Compound  Space group  Case  Theory  Remark  Initial-state Mg 2p binding-energy shift from the perfect crystal (mean over 2 atoms 1.6 Å from the defect's centre) [eV]  Initial-state Mg 2p binding-energy shift from the perfect crystal (mean over 2 atoms 2.6 Å from the defect's centre, the lower in value of 2 sorts there) [eV]  Initial-state Mg 2p binding-energy shift from the perfect crystal (mean over 2 atoms 2.6 Å from the defect's centre, the higher in value of 2 sorts there) [eV]  Initial-state Mg 2p binding-energy shift from the perfect crystal (mean over 2 atoms 3.4 Å from the defect's centre, the lower in value of 2 sorts there) [eV]  Initial-state Mg 2p binding-energy shift from the perfect crystal (mean over 2 atoms 3.4 Å from the defect's centre, the higher in value of 2 sorts there) [eV]
MgO  Fm-3m  F on O's site next to a vacancy of O, charge +1  r²SCAN  such values missed their lab check, which had only other elements; the frozen core may make Mg's shifts 10 to 20% too large  0.69  0.35  0.69  0.35  0.66